Calculated properties

Within r2SCAN+rVV10, F-43m GaAs(110)/Fm-3m TmN(100) is found to have a work of separation of 0.621 J/m², a shortest distance across of 2.00 Å and an interface dipole of 1.38 eV.
Within r2SCAN+rVV10, Fm-3m Al(111)/Pmc2<sub>1</sub> ScAlN<sub>2</sub>(110) [wurtzite (10-10)], fit 3 is found to have a shortest distance across of 1.90 Å and an interface dipole of 1.59 eV.
PbI<sub>2</sub> monolayer in contact with TaSe<sub>2</sub> was studied in r2SCAN+rVV10 with HSE06 band edges (remark: this method failed a lab check: a barrier's change between two contacts, against spectra), where its hole barrier equals 1.27 eV.
P6<sub>3</sub>/mmc Mg(0001)/Pna2<sub>1</sub> MgSiN<sub>2</sub>(100) was studied in r2SCAN+rVV10, where its shortest distance across equals 2.01 Å and its interface dipole equals 0.0857 eV.
Within r2SCAN+rVV10 with HSE06 band edges, Fm-3m Ag(110) on top of Cmc2<sub>1</sub> BaZnF<sub>4</sub>(010) (remark: this method failed a lab check: a barrier's change between two metals on one substrate) is found to have an electron barrier of 1.43 eV and a hole barrier of 5.74 eV.
P6<sub>3</sub>/mmc Zr(10-10)/P2<sub>1</sub>/m HfSe<sub>3</sub>(001) was studied in r2SCAN+rVV10, where its shortest distance across equals 2.54 Å and its interface dipole equals -0.924 eV.
Within r²SCAN, ScTi4N5 in C2/m is found to have an energy of formation of -1.99 eV/atom.
Within r2SCAN+rVV10, R-3m RbLuO<sub>2</sub>(0001)/Fd-3m Si(111) is found to have a shortest distance across of 3.77 Å.